At the r²SCAN+rVV10 level, β-AuSe (initial space group C2/m, form 1) shows a density of states within about 0.2 eV of the Fermi level of 0.161 states/eV per atom.
At the DFT-PBEsol level, LiGaTi2O6 (P4/mmm) shows a density of states within about 0.2 eV of the Fermi level of 0.342 states/eV per atom.
At the DFT-PBEsol level, ordered Si0.5Sn0.5 (Cm, monoclinic) (remark: doubtful) shows a density of states within about 0.2 eV of the Fermi level of 0.071 states/eV per atom.
According to DFT-PBEsol, ordered Ga1.5Al0.5NP (Cm, monoclinic) (under +2.25% shear between [010] and [100]) has a density of states within about 0.2 eV of the Fermi level of 0.084 states/eV per atom, an energy relative to the unstrained cell of 1.125 meV/atom and a shear stress of 1.036 GPa.
At the DFT-PBE level, HfN4VZr2 (P4mm, tetragonal) (biaxially strained by +2% in the (001) plane) shows a density of states within about 0.2 eV of the Fermi level of 0.480 states/eV per atom, a spin polarisation near the Fermi level of 34.64 %, a largest spin moment on one atom of 1.702 μB, an energy relative to the unstrained cell of 14.59 meV/atom and a mean in-plane stress, positive in tension of 9.986 GPa.
At the DFT-r2SCAN level, GaS2SeTi2 (C2, monoclinic) shows a density of states within about 0.2 eV of the Fermi level of 0.597 states/eV per atom.
According to DFT-PBE, CuTiN2 (P63/mmc) has a density of states within about 0.2 eV of the Fermi level of 0.717 states/eV per atom.
At the DFT-r2SCAN level, Zr7Nb2 (P-6m2) shows a density of states within about 0.2 eV of the Fermi level of 1.110 states/eV per atom.